Simulation summary

formula; system; functional; remark; result
polar orthorhombic Hf0.5Zr0.5O2 (space group 29) with cation-site Gd at 6.25% and compensating O vacancies on 1.56% of the O sublattice; biaxially strained (-1%) (001) film, single Hf15Zr15Gd2O63 SQS, coherent polarization reversal by exchange of the polar and nonpolar spacer layers; r2SCAN meta-GGA; not checked against measurements; "ΔEsw (switching barrier) 51.6 meV per formula unit; energy difference between the reversed and initial states at fixed dopant positions 22.0 meV per formula unit; c-axis spontaneous polarization, half the polarization change on switching 49.7 μC/cm²"
Pca2₁ HfO2 with 6.25% Ti on the cation sites; (111) epitaxial film, biaxial strain of +2%, alloy modelled by one Hf30Ti2O64 SQS, spatially uniform switching by oxygen transit through the metal planes, via Pbcm; r2SCAN+rVV10; not checked against measurements; "ΔEsw (switching barrier) 175.2 meV per formula unit; energy difference between the reversed and initial states at fixed dopant positions 4.1 meV per formula unit; c-axis spontaneous polarization, half the polarization change on switching 73.8 μC/cm²; spontaneous polarization Ps perpendicular to the film plane 42.2 μC/cm²"